DFT results

intermediate of H₂O₂-mediated oxidation of the Zn–S bond of Zn(OH)(H₂O)₂–SH, a cluster model of ZnS, in water, 3 further explicit waters, etchant at 1 mol/L, multistep oxidation; at this point: with the bond whole and a new group other than water on the metal by ωB97M-V/SMD//B3LYP-D4 -> Wiberg bond index of the Zn–S bond to the leaving group 0.38, intrinsic atomic orbital (IAO) charge on the Zn center 1.47 e, IAO charge on the leaving S -0.84 e